Simulation summary

When CdBaPF in P4/nmm is calculated with DFT-PBEsol, the calculated widest DOS gap near the Fermi level EF is 1.038 eV and the calculated energy of the lowest unoccupied state relative to the highest occupied state is 1.038 eV.